Simulation summary

- Sc2SeS2 in Immm, Sc 2p3/2: HSE06 BE relative to the VBM 399.22 eV
- V2Se9 in C2/c, Se 3d core level, reference: 2H-NbSe2, in space group 194: r²SCAN BE relative to the VBM 54.10 eV, core-level ΔE_b 1.00 eV, initial-state contribution to the core-level shift 0.69 eV, final-state screening contribution to the chemical shift 0.31 eV
- alpha-SrSiO3 in C2/c, Si 2p core level, reference: silicon, in space group 227: r²SCAN BE relative to the VBM 99.38 eV, core-level ΔE_b 0.59 eV, initial-state contribution to the core-level shift -1.82 eV, final-state screening contribution to the chemical shift 2.41 eV
- cooperite (PtS), S 2p3/2: HSE06 BE relative to the VBM 161.65 eV
- Ag2In2TeS3 in C2, Ag 3d, reference: silver, in space group 225: r²SCAN BE relative to the VBM 367.43 eV, core-level ΔE_b -0.87 eV, initial-state contribution to the core-level shift -1.73 eV, final-state screening contribution to the chemical shift 0.86 eV
- Ba2VO(PO4)2 in C2/c, Ba 3d5/2: HSE06 BE relative to the VBM 774.35 eV
- Zn2Ge3O8 in P4332, Zn 2p, reference: zinc, in space group 194: r²SCAN BE relative to the VBM 1019.45 eV, core-level ΔE_b -2.35 eV, initial-state contribution to the core-level shift -4.60 eV, final-state screening contribution to the chemical shift 2.25 eV
- Hf3ZrO8 in P1, O 1s: HSE06 BE relative to the VBM 526.57 eV
- MgCdTe2 in R3m, Te 3d, reference: NiTe2, in space group 164: r²SCAN BE relative to the VBM 571.83 eV, core-level ΔE_b -0.79 eV, initial-state contribution to the core-level shift -1.95 eV, final-state screening contribution to the chemical shift 1.17 eV
- AsS2 in P21, S 2p3/2: HSE06 BE relative to the VBM 161.16 eV
- Ba3SrTi4O12 in I4mm, Ba 3d5/2: HSE06 BE relative to the VBM 772.50 eV
- h-YInO3, Y 3d5/2: HSE06 BE relative to the VBM 153.16 eV
- LiNbO3-type ZnGeO3 in R3c, Zn 2p3/2: HSE06 BE relative to the VBM 1016.25 eV
- C4H6F4Li2N2O11S4 in P-1, N 1s core level: HSE06 BE relative to the VBM 395.82 eV
- La2NiO4 in I4/mmm, O 1s, reference: IrO2, in space group 136: r²SCAN BE relative to the VBM 529.27 eV, core-level ΔE_b -0.73 eV, initial-state contribution to the core-level shift -1.82 eV, final-state screening contribution to the chemical shift 1.09 eV
- InSbSe3 in Pnma, Sb 3d5/2 core level: HSE06 BE relative to the VBM 525.69 eV
- GaSe in P-6m2, Ga 2p core level, reference: gallium, in space group 64: r²SCAN BE relative to the VBM 1117.21 eV, core-level ΔE_b 0.81 eV, initial-state contribution to the core-level shift -0.08 eV, final-state screening contribution to the chemical shift 0.89 eV
- BaV6O11 in Cmcm, V 2p3/2: r²SCAN+U BE relative to the VBM 514.76 eV
- GeS2 in I-42d, S 2p, reference: 2H-TaS2, in space group 194: r²SCAN BE relative to the VBM 160.88 eV, core-level ΔE_b 0.07 eV, initial-state contribution to the core-level shift -0.64 eV, final-state screening contribution to the chemical shift 0.70 eV
- ordered inverse spinel Zn2SnO4 in P4122, O 1s, reference: IrO2, in space group 136: r²SCAN BE relative to the VBM 528.62 eV, core-level ΔE_b -1.38 eV, initial-state contribution to the core-level shift -2.89 eV, final-state screening contribution to the chemical shift 1.51 eV
- ScPS4 in P-1, Sc 2p core level, reference: scandium, in space group 194: r²SCAN BE relative to the VBM 399.44 eV, core-level ΔE_b 1.14 eV, initial-state contribution to the core-level shift -0.11 eV, final-state screening contribution to the chemical shift 1.25 eV
- orthorhombic Ba2SiO4 in Pnma, O 1s: HSE06 BE relative to the VBM 526.57 eV
- Zn4SeS3 in P-43m, S 2p3/2: HSE06 BE relative to the VBM 160.43 eV
- WMo3S8 in P-6m2, W 4f, reference: tungsten, in space group 229: r²SCAN BE relative to the VBM 32.16 eV, core-level ΔE_b 0.76 eV, initial-state contribution to the core-level shift 0.50 eV, final-state screening contribution to the chemical shift 0.26 eV
- SnGe3O8 in Immm, Sn 3d5/2: HSE06 BE relative to the VBM 481.20 eV
- CaAl2Si2-type BaMg2As2, Ba 3d, reference: barium, in space group 229: r²SCAN BE relative to the VBM 779.52 eV, core-level ΔE_b -0.98 eV, initial-state contribution to the core-level shift -2.04 eV, final-state screening contribution to the chemical shift 1.06 eV
- Sc2Ti2O7 in C2/m, O 1s, reference: IrO2, in space group 136: r²SCAN BE relative to the VBM 527.52 eV, core-level ΔE_b -2.48 eV, initial-state contribution to the core-level shift -3.94 eV, final-state screening contribution to the chemical shift 1.46 eV
- delafossite CuAlO2 in R-3m, Al 2p3/2: HSE06 BE relative to the VBM 72.71 eV
- Ir2S3 in Pbcn, S 2p, reference: 2H-TaS2, in space group 194: r²SCAN BE relative to the VBM 162.49 eV, core-level ΔE_b 1.68 eV, initial-state contribution to the core-level shift 1.61 eV, final-state screening contribution to the chemical shift 0.07 eV
- Lu2Si2O7 in C2/m, Si 2p3/2: HSE06 BE relative to the VBM 98.41 eV
- Ta3N5 in Cmcm, N 1s core level: HSE06 BE relative to the VBM 394.31 eV
- In6S7 in P21/m, S 2p core level, reference: 2H-TaS2, in space group 194: r²SCAN BE relative to the VBM 161.38 eV, core-level ΔE_b 0.57 eV, initial-state contribution to the core-level shift 0.34 eV, final-state screening contribution to the chemical shift 0.23 eV